We ran GGA-PBEsol on the band of the symmetric B-Cl stretch of Cl bonded to B (mixed with the motion of the slab's own bonds; Si-B stretch of B bonded to two Cl and Si; one mode per cell) at the reacting site after the step BCl3(g) → BCl2* + Cl* (at the two atoms of one dimer (bare Si and bare Si)) on otherwise H-terminated Si(001)-2×1 (computational cell 2.4 nm² in area) (remark: the product may have lower forms) and found that its mean length of the stretching bonds is 1.746 Å.

We ran rev-vdW-DF2 on the band of the O-H stretch of hydrogen-bonded OH bonded to Si (the higher in wavenumber of 2 such; one mode per cell) at the reacting site after the step O-H* + Hf(MeCp)2Me(OMe) → O-Hf(MeCp)2(OMe)* + CH4 on hydroxylated α-cristobalite SiO2(101) (single silanols, 4.9 OH/nm²) (computational cell 1.6 nm² in area) (remark: the product may have lower forms) and found that its mean length of the stretching bonds is 0.987 Å.